[r2SCAN meta-GGA] ZnAuAgMn in F-43m, No. 216: real dielectric function ε_1(633 nm) = -13, ε″(633 nm) = 4.9
[r2SCAN+rVV10] ZnRbSbTe₃ in Cmcm, No. 63: real dielectric function ε_1(633 nm) = 13, ε″(633 nm) = 5.3
[r2SCAN meta-GGA] AuPdY₂ in P4/mmm, No. 123: real dielectric function ε_1(633 nm) = -4.5, ε″(633 nm) = 4.4
[r2SCAN meta-GGA] LaY2P3 in P-3m1: real dielectric function ε_1(633 nm) = 8.3, ε″(633 nm) = 9.4
[r2SCAN meta-GGA] LiLaGe2 in Pnma: real dielectric function ε_1(633 nm) = 12, ε″(633 nm) = 16
[r2SCAN meta-GGA] Rh₂Sm₃ in R-3, No. 148: real dielectric function ε_1(633 nm) = 4.1, ε″(633 nm) = 27
[r2SCAN meta-GGA] Ba4CuAg3 in Pmm2: real dielectric function ε_1(633 nm) = -5.4, ε″(633 nm) = 8.5
[r2SCAN meta-GGA] Ga₅Ba₃ in P6₃/mmc, No. 194: real dielectric function ε_1(633 nm) = 5.4, ε″(633 nm) = 23
[r2SCAN meta-GGA] SnRuNiSc in F-43m, No. 216: real dielectric function ε_1(633 nm) = 6.8, ε″(633 nm) = 18
[r2SCAN meta-GGA] Zr8Cu in I4/mmm: real dielectric function ε_1(633 nm) = -7.8, ε″(633 nm) = 18
[r2SCAN meta-GGA] Zr₅Ge₃ in I4/mcm, No. 140: real dielectric function ε_1(633 nm) = 4.6, ε″(633 nm) = 17
[r2SCAN meta-GGA] Al₆Au₃Sr₂ in P-62m, No. 189: real dielectric function ε_1(633 nm) = -8.9, ε″(633 nm) = 14